{"formula": "rearranged form of amorphous SiO2 with F", "case": "one impact of a neutral 25 eV Ar atom, incident along the normal, aimed at a point 0.1 Å from the middle of the widest gap between the top atoms, on a line that passes 1.84 Å from F 0.5 Å below the top and 1.56 Å from O 1.2 Å below the top, slab at 0 K, depths below the host's highest atom, negative above it", "xc": "r2SCAN molecular dynamics", "remark": "the total energy wasn't well conserved; one trajectory, not a mean; a learned potential made the glass", "slab kinetic energy at 1.2 fs [eV]": 0.00, "slab kinetic energy at 7.1 fs [eV]": 0.00, "slab kinetic energy at 13 fs [eV]": 0.02, "slab kinetic energy at 19.2 fs [eV]": 0.30, "slab kinetic energy at 25.8 fs [eV]": 2.05, "slab kinetic energy at 32.8 fs [eV]": 4.05}
{"formula": "gas-phase reaction GaCl2(acac) → GaCl2 + acac", "case": "acac: acetylacetonato", "xc": "PBE0-D3(BJ)", "r(Ga-O), leaving ligand, reactant geometry [Å]": 1.886, "cumulative Wiberg-Mayer bond order of the leaving ligand to the remaining fragment": 1.02, "net charge on the dissociating ligand in the undissociated reactant from Bader analysis [e]": -0.61, "ΔE_elec for dissociation into unrelaxed fragments [kJ mol⁻¹]": 500}
{"formula": "amorphous In-Ga-Zn oxide (In:Ga:Zn = 1:1:4)", "case": "O atom (bonded to 3 Zn; to 4 Zn without the defect; 1.61 Å from the defect) at an O vacancy holding one H (charge +1; as H on metal; the missing O was bonded to 4 Zn; nearest metals Zn at 2.1 Å, Zn at 2.3 Å, Zn at 2.4 Å, Zn at 2.6 Å and Zn at 3.3 Å)", "xc": "LAK on r2SCAN geometries", "remark": "such values missed their lab check; a learned potential made the glass; includes a lasting rearrangement of the glass", "C_Q(¹⁷O) [MHz]": 4.32}
{"formula": "two-atom system of uncharged Ru and Sb in free space", "case": "lowest-energy state found, classical scattering from the repulsive branch, as a function of c.m. collision energy", "xc": "scalar-relativistic r2SCAN", "remark": "not checked against measurements", "momentum-transfer cross section at 100 eV [Å²]": 5.34, "momentum-transfer cross section at 300 eV [Å²]": 3.45, "momentum-transfer cross section at 1000 eV [Å²]": 1.92, "momentum-transfer cross section at 3000 eV [Å²]": 1.05}
{"formula": "hafnium oxide", "sg": "Pca21", "case": "Cu interstitial, chemical potentials referenced to the elemental phases", "xc": "r2SCAN with HSE06 band edges", "remark": "a lower state may be missing; not checked against measurements", "formation energy ΔE_f with the Fermi level at the center of the bandgap [eV]": 3.66, "q minimizing the formation energy E_f(q) at E_F = E_g/2 above the VBM [e]": 1}
{"formula": "clean Si(001)-2×1, with its top layer of Sb", "case": "neutral Ga atom on Si's site, 2.36 nm² cell", "xc": "rev-vdW-DF2//r2SCAN+rVV10", "remark": "r2SCAN+rVV10 missed its lab check", "second-layer (first subsurface layer) segregation energy, referenced to the ninth layer, negative if favourable [eV]": -0.37, "segregation energy from layer 9 to layer 3 (between dimer rows), negative if favorable [eV]": -0.24, "fourth-layer segregation energy between the dimer rows, referenced to the ninth layer, negative if favourable [eV]": -0.14, "energy change on moving the atom from the ninth to the fourth layer, beneath a dimer row [eV]": 0.09, "segregation energy from the ninth to the sixth atomic layer, negative if favourable [eV]": -0.01}
{"formula": "Pt3Bi2Se2", "sg": "I213", "case": "r2SCAN structure", "xc": "LAK + Boltzmann transport with a constant mean free path", "remark": "not checked against measurements", "orbital contribution to the transverse MR ratio (3-axis avg., B·λ = 100 T·nm) [%]": 1.2, "orbital contribution to the transverse MR ratio (3-axis avg., B·λ = 1000 T·nm) [%]": 56, "orbital contribution to the longitudinal magnetoresistance at Bλ = 100 T nm, averaged over x, y and z [%]": 0.64, "orbital contribution to the longitudinal magnetoresistance at Bλ = 1000 T nm, averaged over x, y and z [%]": 18}
{"formula": "bare CoSi2(111), ending in a Si-Co-Si trilayer", "case": "surface Si atom (bonded to 3 Co and 3 Si, and to Cl of the adsorbate; 0.2 Å below the adsorbate-free surface's top heavy atom) beside reacted ClF3 (split into Cl (on Si) and 3 × F (on Si)), coverage 0.91 per nm²", "xc": "r2SCAN+rVV10", "remark": "other products may be lower", "minimum Si–Co bond length [Å]": 2.37, "longest Si–Co bond length [Å]": 2.38, "shortest Si–Si bond [Å]": 2.50, "d_max(Si–Si) [Å]": 2.55, "Si–Cl(ads) bond length [Å]": 2.06}
{"formula": "lone Fe atom on a substrate-free pristine 1T-HfSe2 single layer", "case": "TS for passing through the sheet", "xc": "r2SCAN+rVV10", "deformation energy, E_def, of the 2D sheet [eV]": 2.29}
{"formula": "Ir(111), with a quarter layer of O in fcc hollows (2×2)", "case": "C atom (in CH3; bonded to 3 H, and to O of the surface) of reacted AlHMe2 (split into CH3Al (on Ir and O), H (on Ir) and CH3 (on O)), coverage 0.98 per nm²", "xc": "r2SCAN+rVV10", "remark": "other products may be lower", "minimum C–H bond length [Å]": 1.09, "longest C–H bond length [Å]": 1.10, "interatomic distance of the C-O bond (adsorbate to substrate) [Å]": 1.42, "vertical position with respect to the top non-H surface atom prior to adsorption [Å]": 1.8}
{"formula": "clean Ru(0001) vs. amorphous SiO2 with 4.1 OH/nm²", "case": "initial uptake of tricarbonyl(trimethylenemethane)ruthenium after the inhibitor thiophene (100 Pa; a full layer wherever it stays), p_precursor = 10 Pa", "xc": "transition-state theory on r2SCAN+rVV10 (no better than guessing on published processes)", "remark": "this method missed its lab check on sticking probabilities; first steps on ideal surfaces, not a film's selectivity; one patch of a glass that a learned potential made; the limits are for a further step that takes 1 s or no time; the reference surface relaxed to a lower form; the slab has a lower form; this approach missed its lab check on selectivity; uptake on Ru(0001) may be too high", "lower limit of log10 of the uptake-rate ratio Ru(0001)/SiO2 at 250 °C": 4.4, "lower limit of log10 of the uptake-rate ratio Ru(0001)/SiO2 at 350 °C": 2.2, "upper bound on log10 of the uptake-rate ratio, Ru(0001) to SiO2, at 250 °C": 5.9, "upper bound on log10 of the uptake-rate ratio, Ru(0001) to SiO2, at 350 °C": 7.2}
{"formula": "indium gallium zinc oxide", "sg": "R3m", "case": "Ti-on-Zn substitution", "xc": "DD-RSH-CAM", "remark": "this method missed its lab check on levels", "zero-phonon transition energy for hole capture by the q = +1 defect [eV]": 4.10, "Franck-Condon shift d_FC for capture of a hole by a center of charge +1 [eV]": 1.36, "mean phonon energy E_ph for capture of a hole by the +1 charge state [meV]": 72, "lower bound on the HR factor for hole capture at charge +1": 18.9, "ΔE_b (classical, nonradiative hole capture, q = +1) [eV]": 1.37, "emission peak energy for radiative hole capture in charge state +1 [eV]": 2.74}
{"formula": "F-terminated m-ZrO2(-111) (18.0 F nm⁻²)", "case": "reaction Zr(NMe2)4* → Zr vacancy + Zr(NMe2)4(g) at a top Zr atom (originally bonded to already come out onto the surface, 6.4 Å from its site, and has 6 F), reconstructed surface, 1.33 nm² cell", "xc": "ωB97M-V//r2SCAN+rVV10", "remark": "not checked against measurements; a state may be metastable; includes a rearrangement of the surface; the surface has many rebuilt forms, and lower ones may exist; the surface is metastable, as it has a lower form", "energy to desorb the etch product [eV]": 3.67}
{"formula": "otherwise H-covered 4H-SiC(0001)", "case": "reaction SiH2(g) → SiH2* (addition to dangling bonds; one Si atom bonds to the bare site) at a bare Si atom, next to an H-covered Si atom, in-plane cell area 0.98 nm²", "xc": "r2SCAN+rVV10", "remark": "this method missed its lab check on barriers; no saddle was found", "activation energy relative to the initial point of the path [eV]": 0.00}
{"formula": "α-silicon nitride", "sg": "P31c", "case": "P-on-N substitution, 6c site, 3-fold coordinated by silicon, average site–Si distance 1.73 Å", "xc": "DD-RSH-CAM", "nearest-neighbor P-Si distance (charge state -4) [Å]": 2.25, "displacement of P from the lattice site in charge state -4 [Å]": 1.90}
{"formula": "reaction Ni(Me-amd)2* → Ni(Me-amd)* + Me-amd* on Si-terminated NiSi2(111)", "case": "Me-amd: N,N'-dimethylacetamidinate", "xc": "harmonic transition-state theory on r2SCAN+rVV10//rev-vdW-DF2", "remark": "the same calculation in rev-vdW-DF2 missed its lab check on barriers", "log10 of the forward rate constant in s⁻¹ at 200 °C": 7.5, "log10 of the forward rate constant in s⁻¹ at 300 °C": 8.5, "log10 of the forward rate constant in s⁻¹ at 400 °C": 9.2, "log₁₀(k_−1/s⁻¹), reverse step, per site with θ = 1 for each reacting adsorbate, T = 300 °C": -0.6, "log10 of the reactive sticking coefficient at 300 °C": 0.0}